Zr4Mo in C2/m, No. 12 was studied in r2SCAN, where its imaginary part of the interband dielectric function averaged over 800–2500 nm equals 59.5, its ⟨σ_abs⟩/V over the 700–1350 nm band for a small sphere in H₂O equals 3.9 μm² per μm³ and its ⟨σ_abs⟩/V over the 400–700 nm band for a small sphere in H₂O equals 13.9 μm² per μm³. Within r2SCAN, Hf3Al4C6 in R-3m, No. 166 is found to have an imaginary part of the interband dielectric function averaged over 800–2500 nm of 10.1, a ⟨σ_abs⟩/V over the 700–1350 nm band for a small sphere in H₂O of 6.7 μm² per μm³ and a ⟨σ_abs⟩/V over the 400–700 nm band for a small sphere in H₂O of 14.1 μm² per μm³. Within r2SCAN, Ca2Zn17 in R-3m, No. 166 is found to have an imaginary part of the interband dielectric function averaged over 800–2500 nm of 57.0, a ⟨σ_abs⟩/V over the 700–1350 nm band for a small sphere in H₂O of 3.7 μm² per μm³ and a ⟨σ_abs⟩/V over the 400–700 nm band for a small sphere in H₂O of 9.8 μm² per μm³. Rh2Ir in P63/mmc, No. 194 was studied in r2SCAN, where its imaginary part of the interband dielectric function averaged over 800–2500 nm equals 88.6, its ⟨σ_abs⟩/V over the 700–1350 nm band for a small sphere in H₂O equals 1.5 μm² per μm³ and its ⟨σ_abs⟩/V over the 400–700 nm band for a small sphere in H₂O equals 6.9 μm² per μm³. ScCu3Al2 in P-3m1 was studied in r2SCAN, where its imaginary part of the interband dielectric function averaged over 800–2500 nm equals 46.1, its ⟨σ_abs⟩/V over the 700–1350 nm band for a small sphere in H₂O equals 4.7 μm² per μm³ and its ⟨σ_abs⟩/V over the 400–700 nm band for a small sphere in H₂O equals 18.7 μm² per μm³. Within r²SCAN+rVV10, IrPdPt in P4/nmm, No. 129 is found to have an imaginary part of the interband dielectric function averaged over 800–2500 nm of 102.1, a ⟨σ_abs⟩/V over the 700–1350 nm band for a small sphere in H₂O of 1.5 μm² per μm³ and a ⟨σ_abs⟩/V over the 400–700 nm band for a small sphere in H₂O of 9.1 μm² per μm³. Ag2ZnIn7 in I4/mmm, No. 139 was studied in r2SCAN, where its imaginary part of the interband dielectric function averaged over 800–2500 nm equals 86.7, its ⟨σ_abs⟩/V over the 700–1350 nm band for a small sphere in H₂O equals 1.7 μm² per μm³ and its ⟨σ_abs⟩/V over the 400–700 nm band for a small sphere in H₂O equals 6.7 μm² per μm³. RuVO4 in Cmmm, No. 65 was studied in r2SCAN, where its imaginary part of the interband dielectric function averaged over 800–2500 nm equals 12.6, its ⟨σ_abs⟩/V over the 700–1350 nm band for a small sphere in H₂O equals 18.8 μm² per μm³ and its ⟨σ_abs⟩/V over the 400–700 nm band for a small sphere in H₂O equals 14.4 μm² per μm³. Y3Ge7 in Cmmm, No. 65 was studied in r2SCAN, where its imaginary part of the interband dielectric function averaged over 800–2500 nm equals 51.4, its ⟨σ_abs⟩/V over the 700–1350 nm band for a small sphere in H₂O equals 3.4 μm² per μm³ and its ⟨σ_abs⟩/V over the 400–700 nm band for a small sphere in H₂O equals 11.6 μm² per μm³. Ni2RhIr2 in Cm, No. 8 was studied in r²SCAN+rVV10, where its imaginary part of the interband dielectric function averaged over 800–2500 nm equals 97.5, its ⟨σ_abs⟩/V over the 700–1350 nm band for a small sphere in H₂O equals 1.8 μm² per μm³ and its ⟨σ_abs⟩/V over the 400–700 nm band for a small sphere in H₂O equals 7.4 μm² per μm³. Within r2SCAN, MgIrB in P6222 is found to have an imaginary part of the interband dielectric function averaged over 800–2500 nm of 18.4, a ⟨σ_abs⟩/V over the 700–1350 nm band for a small sphere in H₂O of 5.0 μm² per μm³ and a ⟨σ_abs⟩/V over the 400–700 nm band for a small sphere in H₂O of 10.9 μm² per μm³. Nb4N5 in I4/m, No. 87 was studied in r2SCAN, where its imaginary part of the interband dielectric function averaged over 800–2500 nm equals 16.5, its ⟨σ_abs⟩/V over the 700–1350 nm band for a small sphere in H₂O equals 3.0 μm² per μm³ and its ⟨σ_abs⟩/V over the 400–700 nm band for a small sphere in H₂O equals 25.4 μm² per μm³. Y3GeS2 in P3112 was studied in r2SCAN, where its imaginary part of the interband dielectric function averaged over 800–2500 nm equals 4.6, its ⟨σ_abs⟩/V over the 700–1350 nm band for a small sphere in H₂O equals 15.4 μm² per μm³ and its ⟨σ_abs⟩/V over the 400–700 nm band for a small sphere in H₂O equals 15.6 μm² per μm³. Within r²SCAN+rVV10, Sn3S4 in Pm-3m, No. 221 is found to have an imaginary part of the interband dielectric function averaged over 800–2500 nm of 5.3, a ⟨σ_abs⟩/V over the 700–1350 nm band for a small sphere in H₂O of 15.1 μm² per μm³ and a ⟨σ_abs⟩/V over the 400–700 nm band for a small sphere in H₂O of 8.8 μm² per μm³. Ni2Al3Ge in Pn-3m, No. 224 was studied in r2SCAN, where its imaginary part of the interband dielectric function averaged over 800–2500 nm equals 28.8, its ⟨σ_abs⟩/V over the 700–1350 nm band for a small sphere in H₂O equals 4.5 μm² per μm³ and its ⟨σ_abs⟩/V over the 400–700 nm band for a small sphere in H₂O equals 22.1 μm² per μm³. Y5SnS4 in I4/m, No. 87 was studied in r²SCAN+rVV10, where its imaginary part of the interband dielectric function averaged over 800–2500 nm equals 10.6, its ⟨σ_abs⟩/V over the 700–1350 nm band for a small sphere in H₂O equals 19.5 μm² per μm³ and its ⟨σ_abs⟩/V over the 400–700 nm band for a small sphere in H₂O equals 21.5 μm² per μm³. MgHf3S6 in I41/amd, No. 141 was studied in r²SCAN+rVV10, where its imaginary part of the interband dielectric function averaged over 800–2500 nm equals 4.3, its ⟨σ_abs⟩/V over the 700–1350 nm band for a small sphere in H₂O equals 19.4 μm² per μm³ and its ⟨σ_abs⟩/V over the 400–700 nm band for a small sphere in H₂O equals 4.1 μm² per μm³. Within r2SCAN, Hf16N15 in Im-3m is found to have an imaginary part of the interband dielectric function averaged over 800–2500 nm of 53.7, a ⟨σ_abs⟩/V over the 700–1350 nm band for a small sphere in H₂O of 2.5 μm² per μm³ and a ⟨σ_abs⟩/V over the 400–700 nm band for a small sphere in H₂O of 33.7 μm² per μm³. Within r2SCAN, Nb2BSe in P63/mmc is found to have an imaginary part of the interband dielectric function averaged over 800–2500 nm of 33.3, a ⟨σ_abs⟩/V over the 700–1350 nm band for a small sphere in H₂O of 5.8 μm² per μm³ and a ⟨σ_abs⟩/V over the 400–700 nm band for a small sphere in H₂O of 14.6 μm² per μm³. Within r²SCAN+rVV10, TaC in P63/mmc, No. 194 is found to have an imaginary part of the interband dielectric function averaged over 800–2500 nm of 67.1, a ⟨σ_abs⟩/V over the 700–1350 nm band for a small sphere in H₂O of 3.1 μm² per μm³ and a ⟨σ_abs⟩/V over the 400–700 nm band for a small sphere in H₂O of 23.2 μm² per μm³. K6O in P-3m1, No. 164 was studied in r2SCAN, where its imaginary part of the interband dielectric function averaged over 800–2500 nm equals 6.5, its ⟨σ_abs⟩/V over the 700–1350 nm band for a small sphere in H₂O equals 55.7 μm² per μm³ and its ⟨σ_abs⟩/V over the 400–700 nm band for a small sphere in H₂O equals 35.3 μm² per μm³. Pr2CdSn4 in Pnma, No. 62 was studied in r2SCAN, where its imaginary part of the interband dielectric function averaged over 800–2500 nm equals 47.9, its ⟨σ_abs⟩/V over the 700–1350 nm band for a small sphere in H₂O equals 4.2 μm² per μm³ and its ⟨σ_abs⟩/V over the 400–700 nm band for a small sphere in H₂O equals 13.7 μm² per μm³. Li3Mg3Pd3Si2P in Imm2, No. 44 was studied in r2SCAN, where its imaginary part of the interband dielectric function averaged over 800–2500 nm equals 16.2, its ⟨σ_abs⟩/V over the 700–1350 nm band for a small sphere in H₂O equals 17.7 μm² per μm³ and its ⟨σ_abs⟩/V over the 400–700 nm band for a small sphere in H₂O equals 9.8 μm² per μm³. AlReO4 in Cmmm was studied in r2SCAN, where its imaginary part of the interband dielectric function averaged over 800–2500 nm equals 4.2, its ⟨σ_abs⟩/V over the 700–1350 nm band for a small sphere in H₂O equals 4.2 μm² per μm³ and its ⟨σ_abs⟩/V over the 400–700 nm band for a small sphere in H₂O equals 3.5 μm² per μm³.